DFT results

Compound	Case	Theory	Remark	Size of the quadrupole coupling C_Q of ⁶⁷Zn (mean over 8 sites where that is Zn) [MHz]	Size of the quadrupole coupling C_Q of ⁶⁷Zn (lowest of 8 sites where that is Zn) [MHz]	Size of the quadrupole coupling C_Q of ⁶⁷Zn (highest of 8 sites where that is Zn) [MHz]	Scatter (1σ) of the size of the quadrupole coupling C_Q of ⁶⁷Zn (over 8 sites where that is Zn) [MHz]
amorphous oxide with a metal composition of In:Ga:Zn = 5:1:6	nearest metal to an H on metal at an O vacancy holding one H (charge +1)	HSE06 on r2SCAN geometries	such values missed their lab check; a learned potential made the glass; some sites include a lasting rearrangement of the glass	17.3	10.7	26.2	5.1